Calculated properties

Q: What does DFT-r2SCAN give for Al_Zr in baddeleyite (zirconia)?
A: The d_min(Al–O), q = +1 is 1.83 Å and the distance of the Al atom from the lattice site, charge +1 is 0.45 Å.

Q: What does LAK on r2SCAN geometries give for an H atom (of a hydroxyl; nearest O at 0.992 and 1.80 Å; its O has Ga at 1.92 Å (which has 4 O), In at 2.21 Å (5 O)) at interstitial H (charge -1; as a hydroxyl; nearest metals Ga at 2.5 Å, Zn at 2.7 Å, In at 2.8 Å, In at 3.1 Å and In at 3.1 Å) in underdense amorphous InGaZnO4 of density 4.75 g/cm³ (remark: such values missed their lab check, which had only other elements; a learned potential made the glass; metals trap two of the electrons, and in HSE06 such forms are almost never as stable as charge +1; includes a lasting rearrangement of the glass)?
A: The ²H quadrupolar coupling constant (C_Q) is 0.215 MHz and the EFG asymmetry parameter η is 0.09.

Task: estimate the DFT-PBEsol result for Al substituting for Ni at the Σ5 (310)[001] symmetric tilt grain boundary in fluorite NiSi2 (one solute atom per 0.92 nm²) (remark: not checked against measurements; the fracture surfaces are metastable; the cut leaves faces that lie above the crystal's plain ones).
Answer: change in Griffith work of interfacial separation per solute atom (Rice-Wang, negative if embrittling), solute kept at the site where cleavage finds it -0.31 eV

Q: What does r2SCAN+rVV10 give for one ruthenium atom on an unsupported 1T-phase PtSe2 monolayer with one selenium vacancy on the upper side (remark: this method missed its lab check; the top is a crossing of two electronic states)?
A: The transition-state energy for penetration relative to the free atom is -2.33 eV, the energy at the through-sheet saddle point with respect to bulk ruthenium is 4.35 eV and the energy difference between the penetration transition state and an adatom on the pristine sheet, positive if the transition state is higher is 0.70 eV.

Q: What does HISS give for Se on O's site in α-Al2O3 (R-3c) (net spin 1 μB at charge +5 and 0 μB at charge +4) (remark: it has rearranged away from the named sites; an unsure charge correction)?
A: The total mass-weighted distortion ΔQ (+5/+4) is 2.70 amu^½ Å and the ΔR_max between charge states +5 and +4 is 0.25 Å.

Q: What does LC-ωPBE-D3(BJ)/SMD//B3LYP-D4 give for OH⁻-induced splitting of SiF3-OSiH3 (SiO2 model cluster) at its Si–O bond under aqueous conditions (3 further explicit waters, etchant at 1 mol/L, associative path) (remark: this method missed its lab check)?
A: The largest free energy barrier at 25 °C measured from the reactants or any preceding minimum is 62.5 kJ/mol and the base-10 logarithm of the per-bond Eyring rate in s⁻¹ at 25 °C and an etchant concentration of 1 mol L⁻¹ is 1.8.

Task: estimate the DFT-PBEsol result for AlN in the wurtzite structure ((0001) film at -3% biaxial strain, uniform polarization reversal through the layered hexagonal structure) (remark: not checked against measurements).
Answer: switching barrier Eb 664.0 meV per formula unit

Task: estimate the optB88-vdW//rev-vdW-DF2 result for cyclo[C(CH2CH3)(SiCl3)CHCHCHCH] adsorbed on Si-terminated IrSi(011) (axes b < a < c) (remark: the same calculation in rev-vdW-DF2 missed its lab check).
Answer: adsorption energy (negative values indicate binding) -1.81 eV and formation energy ΔEf with respect to gaseous CH4, SiH4, HCl and H2 2.70 eV